Compound & Space group & Method & Result \\
\hline
monoclinic Cu₂SiSe₃ & Cc & AMSET (on r2SCAN's bands) & mobility of electrons in the cell 1402.2 cm²/(V s); mobility of holes in the cell 142.6 cm²/(V s) \\
rhombohedral FeInB₂O₆ & R3̄ & r2SCAN+U & energy of formation -2.28 eV per atom \\